Computed values

Formula  Symmetry  Functional  Volume-normalised absorption cross-section of a small spherical particle in water over 400–700 nm [μm²/μm³]  Volume-normalised absorption cross-section of a small spherical particle in water over 700–1350 nm [μm²/μm³]
Cd2EuP2  P-3m1  r2SCAN  5.3  2.6
TiNb2Ir  Ama2  r2SCAN  10  2.9
Sr4P3  I-43d  r2SCAN+rVV10  3.0  14
Y5Sb4As  I4/mmm  r2SCAN+rVV10  12  4.5
Ti6NiN4  Cmcm  r2SCAN  18  5.3
Sn2Mg6La  P4/mmm  r2SCAN  13  3.7
Al5ZnSc2  Pbam  r2SCAN  11  5.4
Pd8Ca  I4/mmm  r2SCAN  21  4.4
Ba2Mg4Ge3Si  P-4m2  r2SCAN  10  10
AlCuNi6  P4/mmm  r2SCAN  17  3.7
AgTe5  Cm  r2SCAN+rVV10  11  3.9
Sn2Rh4YLa  P-6m2  r2SCAN  19  5.6
Y3Pt2Ag  Cmmm  r2SCAN  30  7.7
AlGa3Ag  P63mc  r2SCAN  3.0  0.88
Zn3Au9Ca2  C222  r2SCAN  23  4.1
Mg3TiPt4  Pmma  r2SCAN  14  4.7